Calculated properties

When bis(ethylcyclopentadienyl)ruthenium adsorbed on a full inhibitor layer of butanethiol (bound by BuSH + NH2* → C4H9S* + NH3; 3.4 per nm²), less one molecule per cell, on NH2/H-terminated Si(100)-(2×1) (one of each per dimer, all NH2 on the same side of the dimer row) (lateral cell area: 1.18 nm²) is calculated with HSE06-D3(BJ)//r2SCAN+rVV10 (remark: not checked against measurements; crowded by its periodic images), the ΔE_ads for the molecularly adsorbed state (negative = stable) is -1.17 eV.
We ran optB88-vdW//r2SCAN+rVV10 on tetrakis(dimethylamido)hafnium adsorbed on a full inhibitor layer of aniline (bound by aniline → C6H6N* + ½ H2; 3.5 per nm²) on 0.50 ML O/W(110) in the (2×1) phase (3-fold hollow sites) (lateral cell area: 1.70 nm²) (remark: not checked against measurements) and found that its ΔE_ads for the molecularly adsorbed state (negative = stable) is -0.80 eV.
We ran rev-vdW-DF2//r2SCAN+rVV10 on H2 adsorbed on a full inhibitor layer of ethanethiol (bound by EtSH → C2H5S* + ½ H2; 5.0 per nm²) on bare TiN(100) (1.78 nm² cell) (remark: r2SCAN+rVV10 missed its lab check on layers' densities and losses) and found that its ΔE_ads for the molecularly adsorbed state (negative = stable) is -0.02 eV.
We ran RPBE//r2SCAN+rVV10 on Co(CO)3(NO) adsorbed on pristine Ru(0001) (lateral cell area: 1.01 nm²) (remark: not checked against measurements) and found that its ΔE_ads for the molecularly adsorbed state (negative = stable) is -1.41 eV.
When (cyclopentadienyl)trimethoxohafnium adsorbed on a full inhibitor layer of acetic acid (bound by AcOH → C2H3O2* + ½ H2; 6.7 per nm²), less one molecule per cell, on pristine Cu(111) (lateral cell area: 1.48 nm²) is calculated with r2SCAN+rVV10 (remark: not checked against measurements), the ΔE_ads for the molecularly adsorbed state (negative = stable) is -0.82 eV.
We ran rev-vdW-DF2//r2SCAN+rVV10 on HfCl4 adsorbed on a full inhibitor layer of aniline (bound by aniline → C6H6N* + ½ H2; 3.9 per nm²) on 0.50 ML O/Mo(110) in the (2×1) phase (3-fold hollow sites) (lateral cell area: 1.82 nm²) (remark: not checked against measurements) and found that its ΔE_ads for the molecularly adsorbed state (negative = stable) is -0.46 eV.
When bis(ethylcyclopentadienyl)ruthenium adsorbed on a full inhibitor layer of benzoic acid (bound by PhCOOH + OH* → C7H5O2* + H2O; 3.4 per nm²), less one molecule per cell, on OH-terminated amorphous SiO2 (4.1 OH nm⁻²) (lateral cell area: 1.45 nm²) is calculated with optB88-vdW//r2SCAN+rVV10 (remark: not checked against measurements; one patch of a glass that a learned potential made; the slab has a lower form), the ΔE_ads for the molecularly adsorbed state (negative = stable) is -1.60 eV.
We ran ωB97M-V//r2SCAN+rVV10 on HfCl4 adsorbed on a full inhibitor layer of butyl(dimethylamino)dimethylsilane (bound by SiMe2(nBu)(NMe2) + H* → SiC6H15* + C2H7N; 2.5 per nm²) on OH-terminated amorphous HfO2 (6.7 OH nm⁻²) (lateral cell area: 1.19 nm²) (remark: not checked against measurements; one patch of a glass that a learned potential made) and found that its ΔE_ads for the molecularly adsorbed state (negative = stable) is -0.55 eV.
We ran HSE06-D3(BJ)//r2SCAN+rVV10 on bis(ethylcyclopentadienyl)ruthenium adsorbed on a full inhibitor layer of bis(dimethylamino)dimethylsilane (bound by SiMe2(NMe2)2 + H* → SiC4H12N* + C2H7N; 2.0 per nm²), less one molecule per cell, on model native oxide of Mo: a-MoO3, 4.1 OH nm⁻² (lateral cell area: 1.46 nm²) (remark: not checked against measurements; one patch of a glass that a learned potential made; the adsorbed precursor is ionized, so this holds only at about one per cell) and found that its ΔE_ads for the molecularly adsorbed state (negative = stable) is -0.88 eV.
When H2 adsorbed on hydroxylated monoclinic ZrO2(-111), with 4.5 bridging OH per nm², carrying the product of O-H* + Ru(dmpd)2 → O-Ru(dmpd)* + Hdmpd (lateral cell area: 1.33 nm²) is calculated with r2SCAN+rVV10 (remark: not checked against measurements; includes a rearrangement of the surface; the precursor's own reaction is doubtful), the ΔE_ads for the molecularly adsorbed state (negative = stable) is -0.48 eV.
When H2 adsorbed on amorphous WO3 with 4.1 OH per nm² (a model of tungsten's native oxide), carrying the product of O-H* + Ru(cymene)(chd) → O-Ru(chd)(cymene·H)* (1.46 nm² cell) is calculated with optB88-vdW//r2SCAN+rVV10 (remark: not checked against measurements; one patch of a glass that a learned potential made), the ΔE_ads for the molecularly adsorbed state (negative = stable) is -0.10 eV.
When H2O adsorbed on a full inhibitor layer of octylphosphonic acid (bound by OctPO3H2 + NH2* → PC8H18O3* + NH3; 4.3 per nm²) on NH2/NH-terminated amorphous Si3N4 (4.3 NH2/nm², 4.3 NH/nm²) (lateral cell area: 1.16 nm²) is calculated with optB88-vdW//r2SCAN+rVV10 (remark: r2SCAN+rVV10 missed its lab check on layers' densities and losses; one patch of a glass that a learned potential made; the slab has a lower form), the ΔE_ads for the molecularly adsorbed state (negative = stable) is -0.12 eV.
When RuO4 adsorbed on H-passivated Ge(100)-2×1 with each dimer atom bonded to one H (lateral cell area: 1.28 nm²) is calculated with optB88-vdW//r2SCAN+rVV10 (remark: not checked against measurements; an electron probably moves on adsorption), the ΔE_ads for the molecularly adsorbed state (negative = stable) is -0.65 eV.
We ran HSE06-D3(BJ)//r2SCAN+rVV10 on bis(acetylacetonato)dioxomolybdenum adsorbed on a full inhibitor layer of bis(dimethylamino)dimethylsilane (bound by SiMe2(NMe2)2 + H* → SiC4H12N* + C2H7N; 1.8 per nm²), less one molecule per cell, on OH-terminated amorphous Al2O3 (7.2 OH nm⁻²) (lateral cell area: 1.11 nm²) (remark: not checked against measurements; crowded by its periodic images; one patch of a glass that a learned potential made; the slab has a lower form) and found that its ΔE_ads for the molecularly adsorbed state (negative = stable) is -2.01 eV.
We ran r2SCAN+rVV10 on tricarbonyl(trimethylenemethane)ruthenium adsorbed on hydrogen-terminated 4H-SiC(0001) surface with one H bonded to each topmost Si (lateral cell area: 0.98 nm²) (remark: not checked against measurements; on the hexagonally stacked one of this polytype's two terraces) and found that its ΔE_ads for the molecularly adsorbed state (negative = stable) is -0.34 eV.